## tetragonal Au2 Hf1 Zr1 in P4mm, neutral vacancy on the hafnium sublattice, 32-atom supercell, referenced to the pure elements
DFT (PBEsol) results
formation energy: 3.31 eV

## triclinic Al2 As1 In2 Sb3 in P1
HSE12s results
computed smallest direct gap: 0.808 eV
hole mass (harmonic mean over directions): 0.146 m_e

## trigonal Ag2 Zn7 in P-31m, neutral vacancy on the silver sublattice, calculated in a cell of 27 atoms
DFT (PBEsol) results
mean outward shift of the defect site's first shell of neighbours: -0.060 Å
largest shift of a host atom: 0.109 Å

## F8 Hf1 Sn2, nanosheet
hybrid DFT (HSE06) results
electron affinity: 1.37 eV

## orthorhombic Br4 Cl4 Mg1 Na4 Zn1 in Immm
PET-OMat-S (machine-learned potential) results
bulk modulus: 18 GPa

## V2CGe MAX phase (11-20), t_film = 7.4 Å
hybrid DFT (HSE06) results
remark: doubtful: it includes the strain energy of another functional's geometry
surface energy: 2.61 J/m2

## monoclinic Co1 Ir2 (100) in C2/m, t_film = 18.6 Å
SOGGA results
work function: 5.16 eV

## orthorhombic Al1 Ca1 Ga1 Zn2 in Imm2
hybrid DFT (HSE06) results
remark: doubtful: it includes the strain energy of another functional's geometry
formation energy: -0.32 eV/atom

## Ba2La2SbAs in Cmcm
hybrid DFT (HSE06) results
computed band gap: 0.00 eV

## tetragonal Al2 Ga2 Mg1 (100) in I4/mmm, t_film = 6.2 Å
DFT (PBEsol) results
surface energy: 0.89 J/m2

## Pt2Zn4AlSi in P-6m2
PET-OMAD-S (machine-learned potential) results
remark: without LO-TO splitting
highest zone-center phonon frequency: 382 cm-1

## cubic B1 Nb2 Ru6 in Fm-3m
r2SCAN+D3(BJ)-ATM results
density of states within about 0.2 eV of the Fermi level: 0.604 states/eV per atom

## tetragonal Hf1 Mo1 Ni1 Ti1 in P4mm, neutral vacancy on the nickel sublattice, calculated in a cell of 32 atoms
hybrid DFT (HSE06) results
density of states within about 0.4 eV of the Fermi level: 0.643 states/eV per atom

## tetragonal Co2 Ge1 Ru1 Si2 (110) in P4mm, t_film = 8.1 Å
DFT (PBEsol) results
density of states within about 0.2 eV of the Fermi level: 0.596 states/eV per atom
spin polarisation near the Fermi level: 6.64 %
largest spin moment on one atom: 0.124 μB

## Sn2PtS4Se2 in Cm
rev-vdW-DF2 results
volume: 22.6 Å³/atom

## trigonal Be1 Se2 Te1 Zn2 in P3m1, neutral zinc-on-tellurium antisite, 24-atom supercell, referenced to the pure elements
DFT (r2SCAN) results
formation energy: 4.50 eV

## monoclinic As5 In6 N1 in Cm, neutral hydrogen in an interstitial position, 36-atom supercell, referenced to the pure elements
PET-OMAD-S+D3(BJ) (machine-learned potential) results
formation energy: -0.10 eV

## tetragonal Al3 Ga4 P7 in I-4m2
DFT (PBEsol) results
elastic constant C13: 62.89 GPa
elastic constant C33: 131.4 GPa
elastic constant C44: 63.12 GPa
Poisson's ratio (Hill average): 0.258
Vickers hardness (empirical estimate): 7.480 GPa

## hexagonal Cr1 Mo2 N4 W1 in P-6m2, carbon-on-nitrogen substitution (next to 3 Mo and 3 W), 1/16 substitution
DFT (r2SCAN) results
density of states within about 0.4 eV of the Fermi level: 0.509 states/eV per atom

## hexagonal Mg2 Mn1 Ni3 (10-10) in P63/mmc, t_film = 8.4 Å
PET-OMat-S (machine-learned potential) results
surface energy: 1.55 J/m2

## Ge4 Sc1 Ti1, slab cut parallel to the (010) plane, film thickness ~9 Å, plane indexed on the ordered lattice, Lu replacing the outermost Sc atoms
DFT (r2SCAN) results
density of states within about 0.2 eV of the Fermi level: 0.532 states/eV per atom

## BaSn2Ge2 in I4/mmm, Ca substituting for Ba, 1 in 5
DFT (PBEsol) results
density of states within about 0.4 eV of the Fermi level: 0.398 states/eV per atom

## Cu3 Ni1 Pt2, slab cut parallel to the (001) plane, ~11 Å thick, indexed on the ordered crystal's axes
DFT (PBEsol) results
work function: 5.38 eV

## rhombohedral As2 Ga2 In3 Sb3 (11-20) in R3m, t_film = 8.8 Å
DFT (r2SCAN) results
surface energy: 0.48 J/m2